First-principles data

PBEsol run on Al2NP (Cm), -3% uniaxial strain along [100] finished: V/N = 14.4 Å^3/atom
Hartree-Fock run on ZnMgO2 (Pmc2_1) finished: V/N = 12.0 Å^3/atom
r2SCAN run on GaNa4I5 (I4/m) finished: V/N = 34.3 Å^3/atom
optPBE-vdW run on Pb2Cd4Se3STe2 (C2) finished: V/N = 34.9 Å^3/atom